First-principles data

With DFT (PBEsol), we obtain for rhombohedral Rb2Na2HgP2 (space group R-3m, no. 166) a V/N of 33 Å³/atom.
Calculations on rhombohedral RbCeS2 (space group R-3m, no. 166) (ε_[1-100] = -1.2%, uniaxial) with DFT (PBEsol) yield a maximum atom-resolved spin moment of 0.894 μ_B, an energy difference ΔE with respect to the unstrained lattice of 0.781 meV/atom and a σ_uniaxial (tensile > 0) of -0.721 GPa.
Calculations on orthorhombic Zr2AuAg (space group Cmmm, no. 65) (constrained to the Zr2AuZn lattice) with r2SCAN meta-GGA yield an average distance from each atom to its closest neighbor of 2.893 angstrom and a ⟨dNN⟩ (Ag site, 12-fold coordination) of 3.004 angstrom.
With DFT (PBEsol), we obtain for tetragonal WTiSi2 (space group P4mm, no. 99) a K0 of 197 GPa.
With PET-MAD-S 1.6 (machine-learned potential), we obtain for hexagonal Ta3Sn2PbSe6 (space group P-62m, no. 189) a formation energy per atom of -0.7 eV/atom.
With r2SCAN-L, we obtain for tetragonal ZnGa2SiN4 (space group I-42m, no. 121) a V/N of 11 Å³/atom.
Calculations on hexagonal Mg2HgO3 (space group P-6m2, no. 187) with AM05 (remark: doubtful: it includes the strain energy of another functional's geometry) yield a formation energy per atom of -1.6 eV/atom.
With HLE16, we obtain for tetragonal Tl2AlH5 (space group P4/mmm, no. 123) a conduction-band effective mass of 0.32 mₑ.
With PET-MAD-S 1.6 (machine-learned potential), we obtain for monoclinic KRbLaBiSe4 (space group P2/m, no. 10) an aggregate shear-wave velocity VS of 1.936 km/s and a Debye temperature ΘD from the average sound velocity of 200.8 K.
With DFT (PBEsol), we obtain for cubic SrMgTl2 (space group Fm-3m, no. 225) an arithmetic mean of the Voigt and Reuss shear moduli of 15.17 GPa, an E_Hill of 39.99 GPa, an elastic stiffness c11 of 62.94 GPa, an elastic stiffness c12 of 23.43 GPa, an elastic stiffness c44 of 12.70 GPa and a νH of 0.318.
Calculations on tetragonal KNa2CuO2 (space group I4/mmm, no. 139) with HSE06 hybrid DFT (remark: doubtful: it includes the strain energy of another functional's geometry) yield a formation energy per atom of -1.1 eV/atom.
Calculations on orthorhombic TiIr (space group Cmmm, no. 65) (-1.5% isotropic strain within the (001) plane) with optB86b-vdW yield a density of electronic states g(E) within roughly 0.2 eV on either side of the Fermi level of 0.794 states/eV per atom, a ⟨vF⟩ of 3.659 10⁵ m/s, an energy difference ΔE with respect to the unstrained lattice of 9.451 meV/atom and a mean in-plane normal stress in the tension-positive convention of -6.781 GPa.
With SOGGA11-X, we obtain for tetragonal barium orthosilicate (space group I4/mmm, no. 139) a theoretical E_gap of 6.6 eV.
With DFT (PBEsol), we obtain for Ca3N2 (space group P63/mmc) a V/N of 19 Å³/atom.
With DFT-LDA, we obtain for monoclinic Ag2HgGeS3Se (space group Cm, no. 8) a formation energy per atom of -0.3 eV/atom.
Calculations on orthorhombic RhGaS (space group Pmn21, no. 31) (+2% strain along [010], no Poisson relaxation) with DFT (PBEsol) yield a theoretical E_gap of 0.2 eV.